Calculated properties

a-SiO2 (4.1 OH/nm²), intact adsorbed SiF2, surface coverage 0.69 nm⁻² | r²SCAN on r²SCAN+rVV10 geometries (remark: one small patch, and a learned potential made the glass; the surface is metastable, as it has a lower form; at best metastable, as a reacted form is lower) | ΔE_vac (adsorbate-covered minus adsorbate-free surface): 0.46 eV
amorphous Al2O3 with 7.2 OH per nm², intact adsorbed SiH2(NMe2)2, coverage 0.90 per nm² | r²SCAN on r²SCAN+rVV10 geometries (remark: one small patch, and a learned potential made the glass; the surface is metastable, as it has a lower form) | ΔE_vac (adsorbate-covered minus adsorbate-free surface): -0.87 eV
OH-terminated m-HfO2(001) (7.6 bridging OH nm⁻²), adsorbed product of the step O-H* + Sn(NMe2)4 → O-Sn(NMe2)3* + HNMe2, surface coverage 0.95 nm⁻² | r²SCAN on r²SCAN+rVV10 geometries (remark: the product may have lower forms) | ΔE_vac (adsorbate-covered minus adsorbate-free surface): -0.21 eV
clean Si(100)-p(2×2) with buckled dimers, reacted BF3 (split into BF2 (on Si) and F (on Si)), surface coverage 0.85 nm⁻² | r²SCAN on r²SCAN+rVV10 geometries (remark: other products may be lower) | ΔE_vac (adsorbate-covered minus adsorbate-free surface): 0.30 eV
β-Si3N4(0001) with 6.0 NH2 and 6.0 NH per nm², adsorbed product of the step N-H* + W(NtBu)2(NMe2)2 → N-W(NtBu)2(NMe2)* + HNMe2, coverage 0.67 per nm² | r²SCAN on r²SCAN+rVV10 geometries (remark: the product may have lower forms) | ΔE_vac (adsorbate-covered minus adsorbate-free surface): 0.08 eV